PBEsol on HSE06 geometries predicts that the F-F pair (F_O–Fᵢ) in monoclinic ZrO₂ (P2₁/c, No. 14) (charge -1, spin 1/2, on the O site with 3 Zr at a mean 2.09 Å, about C1 symmetry, nucleus: Zr with 6 O at 2.13 to 2.30 Å and 2 F at 2.31 to 2.52 Å, with the most spin) has a spin density integrated over the atom's Voronoi cell of 0.353 electrons.
HSE06 gives Fe incorporated on the Hf sublattice (FeHf) in ordered Hf₀.₅Zr₀.₅O₂ (Pc, No. 7) (polar orthorhombic phase, Hf and Zr in alternate (001) planes, charge +1, spin 5/2, about C1 symmetry, nucleus: Hf with 7 O at 2.02 to 2.29 Å, 4.07 Å from the atom with the most spin) (remark: a lower, rearranged state exists) a spin density integrated over the atom's Voronoi cell of -0.011 electrons, a site-projected net spin of p character (PAW sphere) of -0.001 electrons and a d-projected spin magnetization within the atom's PAW sphere of -0.010 electrons.
DD-PBE0 on HSE06 geometries gives the In-Ni pair (In_Si–Niᵢ) in Si (charge 0, spin 1/2, about Cs symmetry, nucleus: Si with 3 Si at 2.33 to 2.35 Å, 1 Ni at 2.35 Å and 1 In at 2.68 Å, 2.35 Å from the atom with the most spin, mean of 2 alike) a spin density integrated over the atom's Voronoi cell of 0.101 electrons.
PBEsol on HSE06 geometries predicts that the Hf-Sr pair (HfLa–SrLa) in hexagonal La₂O₃ (P-3m1, No. 164) (charge +1, spin 1/2, about C1 symmetry, nucleus: Hf with 5 O at 2.01 to 2.12 Å, part of the defect, 3.1 Å from the atom with the most spin) (remark: a lower, rearranged state exists) has a spin density integrated over the atom's Voronoi cell of -0.007 electrons.
r2SCAN on HSE06 geometries gives substitutional Nb (NbC) in cubic diamond (C) (charge 0, spin 1/2, about D2d symmetry, nucleus: C with 4 C at 1.54 to 1.56 Å, 2.95 Å from the atom with the most spin, mean of 8 alike) a spin density integrated over the atom's Voronoi cell of 0.004 electrons.
r2SCAN on HSE06 geometries gives Ir incorporated on the Si sublattice (IrSi) in beta-Si₃N₄ (P6₃/m, No. 176) (charge -2, spin 1/2, about C1 symmetry, nucleus: Si with 4 N at 1.63 to 1.77 Å, 3.04 Å from the atom with the most spin) (remark: the ground state is unsure) a spin density integrated over the atom's Voronoi cell of 0.004 electrons.
DD-PBE0 on HSE06 geometries predicts that the Ca-Zr pair (CaHf–ZrHf) in monoclinic HfO₂ (P2₁/c, No. 14) (charge -1, spin 1/2, about C1 symmetry, nucleus: Hf with 7 O at 2.03 to 2.27 Å, 3.99 Å from the atom with the most spin) (remark: this charge is never the stable one) has a spin density integrated over the atom's Voronoi cell of 0.006 electrons.
HSE06 predicts that the Mg-P pair (MgSi–PC) in 4H-SiC (4H polytype, charge 0, spin 1/2, on the quasi-cubic site of C and the quasi-cubic site of Si, about Cs symmetry, nucleus: Si with 3 C at 1.86 to 1.88 Å and 1 P at 2.15 Å, 5.21 Å from the atom with the most spin) has a spin density integrated over the atom's Voronoi cell of 0.012 electrons, a s contribution to the site's PAW-sphere spin magnetisation of 0.001 electrons, a site-projected net spin of p character (PAW sphere) of 0.006 electrons and a d-projected spin magnetization within the atom's PAW sphere of 0.001 electrons.
HSE06 predicts that the Ca-Hf pair (CaY–HfY) in cubic Y₂O₃ (Ia-3, No. 206) (charge -1, spin 1/2, on the Y site with 6 O at a mean 2.28 Å and the Y site with 6 O at a mean 2.28 Å, about C1 symmetry, nucleus: Y with 6 O at 2.27 to 2.35 Å, with the most spin) has a spin density integrated over the atom's Voronoi cell of 0.175 electrons, a s contribution to the site's PAW-sphere spin magnetisation of 0.011 electrons, a site-projected net spin of p character (PAW sphere) of 0.019 electrons, a d-projected spin magnetization within the atom's PAW sphere of 0.092 electrons and an atomic f spin population ρ_f (PAW sphere) of 0.003 electrons.
PBEsol on HSE06 geometries gives the Hf-Cu pair (Hf_Si–Cuᵢ) in α-quartz SiO₂ (P3₂21, No. 154) (charge 0, spin 1/2, about C1 symmetry, nucleus: Cu with 2 O at 2.14 to 2.17 Å and 1 Hf at 2.61 Å, part of the defect and with the most spin) (remark: this charge is never the stable one) a spin density integrated over the atom's Voronoi cell of 0.430 electrons.
HSE06 gives Mg on Ga's site next to a vacancy of P in zinc-blende GaP (F-43m) (charge +1, spin 1/2, about C3v symmetry, nucleus: P with 4 Ga at 2.36 Å, 5.77 Å from the atom with the most spin, mean of 6 alike) (remark: this charge is never the stable one) a spin density integrated over the atom's Voronoi cell of 0.004 electrons, a s contribution to the site's PAW-sphere spin magnetisation of 0.001 electrons and a site-projected net spin of p character (PAW sphere) of 0.002 electrons.
DD-PBE0 on HSE06 geometries predicts that the O-H pair (O_As–Hᵢ) in GaAs (charge +1, spin 1/2, about Cs symmetry, nucleus: Ga with 4 As at 2.45 to 2.46 Å, 3.95 Å from the atom with the most spin) (remark: this charge is never the stable one) has a spin density integrated over the atom's Voronoi cell of 0.022 electrons.
DD-PBE0 on HSE06 geometries gives the S-Si pair (SGe–SiGe) in Ge (at the measured lattice, charge +1, spin 1/2, about Cs symmetry, nucleus: Ge with 4 Ge at 2.44 to 2.45 Å, 6.09 Å from the atom with the most spin) a spin density integrated over the atom's Voronoi cell of 0.024 electrons.
r2SCAN on HSE06 geometries predicts that the F-F pair (FN–FN) in GaN (charge +1, spin 1/2, about C1 symmetry, nucleus: N with 4 Ga at 1.94 to 1.95 Å, 1.95 Å from the atom with the most spin) (remark: this charge is never the stable one) has a spin density integrated over the atom's Voronoi cell of 0.074 electrons.
HSE06 predicts that the F-Y pair (FO–YHf) in HfSiO₄ (I4₁/amd, No. 141) (charge -1, spin 1/2, about Cs symmetry, nucleus: Si with 3 O at 1.63 to 1.64 Å and 1 F at 1.95 Å, with the most spin) (remark: this charge is never the stable one) has a spin density integrated over the atom's Voronoi cell of 0.416 electrons, a s contribution to the site's PAW-sphere spin magnetisation of 0.067 electrons, a site-projected net spin of p character (PAW sphere) of 0.104 electrons and a d-projected spin magnetization within the atom's PAW sphere of 0.037 electrons.
r2SCAN on HSE06 geometries predicts that Ni at an interstitial site (Niᵢ) in sapphire (Al₂O₃) (charge +2, spin 1, about S6 symmetry, nucleus: Al with 6 O at 1.81 to 2.08 Å, 2.83 Å from the atom with the most spin, mean of 6 alike) has a spin density integrated over the atom's Voronoi cell of -0.001 electrons.